First-principles data

## a shorted capacitor of tetragonal (P4mm) PbTiO3 (001) between RuO2-ended SrRuO3(001) electrodes, 9 cation planes thick, ending in PbO, cubic perovskite SrRuO3 strained to fit the film, abrupt single-domain model, at the interface that the polarization points toward
r2SCAN+rVV10 results
remark: not checked against measurements
d(outermost film cations–first electrode plane): 1.90 Å
Δz_buckling (first electrode layer): 0.04 Å
electrode Bader charge (half nearest the interface): -1.84 e/nm²
avg. Bader charge, outermost film O: -1.17 e
greatest out-of-plane protrusion of the film's O atoms past its interfacial cation layer: -0.13 Å

## metal-ferroelectric-metal stack of (001)-oriented Pca2_1 Hf0.5Zr0.5O2 and Ir(001) electrodes at zero bias, 8 cation planes thick, ordered alloy, fcc Ir strained to fit the film, abrupt single-domain model, polarization counted from cubic fluorite, at the interface that the polarization points toward
r2SCAN+rVV10 results
remark: not checked against measurements; the electrode is strained by up to 7.4%; an electrode reconstructed
d(outermost film cations–first electrode plane): 2.35 Å
Δz_buckling (first electrode layer): 0.40 Å
electrode Bader charge (half nearest the interface): -2.45 e/nm²
avg. Bader charge, outermost film O: -1.17 e
greatest out-of-plane protrusion of the film's O atoms past its interfacial cation layer: 0.18 Å

## (001)-oriented SrNbO3/P4mm-KNbO3/SrNbO3 heterostructure with SrO-terminated electrodes under short-circuit boundary conditions, 17 cation planes thick, ending in NbO2, cubic perovskite SrNbO3 strained to fit the film, abrupt single-domain model, at the interface that the polarization points toward
r2SCAN+rVV10 results
remark: not checked against measurements
d(outermost film cations–first electrode plane): 2.08 Å
Δz_buckling (first electrode layer): 0.16 Å
electrode Bader charge (half nearest the interface): 1.96 e/nm²
avg. Bader charge, outermost film O: -1.31 e
greatest out-of-plane protrusion of the film's O atoms past its interfacial cation layer: 0.25 Å

## shorted FeCAP made of (001)-oriented Pca21 Hf0.5Zr0.5O2 and (111)-oriented, titanium-terminated TiN electrodes, 8 cation planes thick, ordered alloy, rock-salt TiN strained to fit the film, abrupt single-domain model, polarization counted from cubic fluorite, with 1/6 O removed for each outermost cation at its top interface, polarized toward the top interface, at the interface that the polarization points toward
r2SCAN+rVV10 results
remark: not checked against measurements; the film reconstructed here
d(outermost film cations–first electrode plane): 2.54 Å
Δz_buckling (first electrode layer): 0.29 Å
electrode Bader charge (half nearest the interface): 5.00 e/nm²
avg. Bader charge, outermost film O: -1.44 e
greatest out-of-plane protrusion of the film's O atoms past its interfacial cation layer: 1.44 Å